Simulation summary

Crystal & Symmetry & Case & Theory & V/N [A^3/atom] \\
\hline
La2YLuO6 & P21/c, no. 14 & +3% biaxial strain parallel to (001) & MACE-MPA-0 (machine-learned potential) & 16 \\
InH2F & P4/mmm, no. 123 & - & r2SCAN & 15 \\
Sn2CGe & P-4m2, no. 115 & - & PBE+D3(BJ)+SOC & 22 \\
Ru4GeSi3 & R3 & +1.5% uniaxial strain along [0001] & MACE-MPA-0 (machine-learned potential) & 14 \\